First-principles data

HSE06 predicts that Os on Zr's site in monoclinic ZrO2 (P21/c) (charge +2, spin 1, about C1 symmetry, nucleus: Zr with 7 O at 2.04 to 2.27 Å, 3.46 Å from the atom with the most spin) (remark: hardly checked against measurements for such a metal; the isotropic part is numerically unsure by about 3 MHz; the isotropic part lacks core polarization) has an isotropic ⁹¹Zr hyperfine coupling a of -6.39 MHz.